compound, symmetry, case, functional, remark, result
Sr2PdPt3Sb4, P-4m2, "neutral Sb-on-Sr antisite, 30-atom cell", r2SCAN+SOC, -, DOS near E_F (about ±0.4 eV) 0.419 states/eV per atom
Al2CuNiCo, "P3m1, #156", "Au-on-Cu substitution (AuCu), substituted fraction x = 1/6", LDA, -, DOS near E_F (about ±0.4 eV) 0.600 states/eV per atom
AlMoTa2N2, "P4/nmm, #129", "Fe-on-Al substitution (FeAl), substituted fraction x = 1/8", r²SCAN, -, DOS near E_F (about ±0.4 eV) 0.283 states/eV per atom
tetragonal YC2, "I4/mmm, #139", "S-on-C substitution (SC), 3.12% S doping", r2SCAN+SOC, -, DOS near E_F (about ±0.4 eV) 0.252 states/eV per atom
D019 Ti3In, P63/mmc, "Ta substituting for In, 1 in 6", LDA, -, DOS near E_F (about ±0.4 eV) 1.304 states/eV per atom
CoIr5, "P2/m, #10", -, r²SCAN, -, DOS near E_F (about ±0.4 eV) 1.125 states/eV per atom
ZnTiSc2N, "P4/mmm, #123", "neutral N interstitial (N(i)), 30-atom host supercell", vdW-DF3-opt2, -, DOS near E_F (about ±0.4 eV) 0.552 states/eV per atom
VTa2HfC3, "R3m, #160", "neutral Ta monovacancy (v(Ta)) (site 1 of 2), 28-atom host supercell", r2SCAN+SOC, -, DOS near E_F (about ±0.4 eV) 0.440 states/eV per atom
Cu4Ni2Sc, "I4/mmm, #139", -, HSE06, -, DOS near E_F (about ±0.4 eV) 0.385 states/eV per atom
BiBa2, "I4/mmm, #139", "Sn-on-Bi substitution (SnBi), substituted fraction x = 1/10", r2SCAN+SOC, "doubtful: the average over energy may be far from the value at the Fermi level itself, and can even change the other way", DOS near E_F (about ±0.4 eV) 0.457 states/eV per atom
PtAu4Ag, Cmmm, -, PBEsol, -, DOS near E_F (about ±0.4 eV) 0.310 states/eV per atom
Ti2AlC MAX phase, P63/mmc, -, optB88-vdW, -, DOS near E_F (about ±0.4 eV) 0.403 states/eV per atom
Y8CN3, "R-3m, #166", "Hf-on-Y substitution (HfY) (next to 3 N), substituted fraction x = 1/32", r²SCAN, -, DOS near E_F (about ±0.4 eV) 0.680 states/eV per atom
BiSc4Se3, "Pmmm, #47", "neutral Se monovacancy (VSe) (site 1 of 2), 32-atom host supercell", r2SCAN+SOC, -, DOS near E_F (about ±0.4 eV) 0.607 states/eV per atom
NbPt12Al3, P4/mmm, "neutral Pt-on-Al antisite (site 2 of 2), 32-atom cell", v2-sregTM, -, DOS near E_F (about ±0.4 eV) 0.605 states/eV per atom
AgPd3Ca2Sb4, "P-4m2, #115", "neutral Ca monovacancy (VCa), 30-atom host supercell", LDA, -, DOS near E_F (about ±0.4 eV) 0.456 states/eV per atom
2H-NbS2, -, "Se-on-S substitution (SeS), substituted fraction x = 1/16", r2SCAN+D3(BJ), "doubtful: the cells may differ in a second way, such as a distortion that only some of them made, so their differences needn't come from the stated change", DOS near E_F (about ±0.4 eV) 0.615 states/eV per atom
W3TaS7Se, "Cm, #8", -, GFN1-xTB (tight binding), -, DOS near E_F (about ±0.4 eV) 0.397 states/eV per atom
GaInCa2N2, "P4mm, #99", -, optB86b-vdW, -, DOS near E_F (about ±0.4 eV) 0.105 states/eV per atom
TaMo2CN2, P-6m2, "neutral Ta vacancy, 24-atom cell", r²SCAN, -, DOS near E_F (about ±0.4 eV) 0.294 states/eV per atom
TiNiC, P-62m, "neutral Ti-on-Ni antisite, 27-atom cell", r²SCAN, "doubtful: the average over energy may be far from the value at the Fermi level itself, and can even change the other way", DOS near E_F (about ±0.4 eV) 0.466 states/eV per atom
Fe3Co6NiPd5, Cm, -, r²SCAN, -, DOS near E_F (about ±0.4 eV) 0.886 states/eV per atom; spin polarization near E_F -69.50 %; largest single-site spin moment (m_max) 3.045 μB
cementite-type Cr3C, -, -, MGGAC, -, DOS near E_F (about ±0.4 eV) 0.763 states/eV per atom
Ag25Ge2, "R-3m, #166", two solute atoms far from each other, LDA, doubtful, DOS near E_F (about ±0.4 eV) 0.243 states/eV per atom